Task: estimate the r2SCAN+rVV10 result for Pnma YCuS2(100) on Cmcm SnSe(010).
Answer: W_sep 0.369 J/m², shortest interfacial contact distance 2.89 Å and interface dipole potential step ΔV 0.368 eV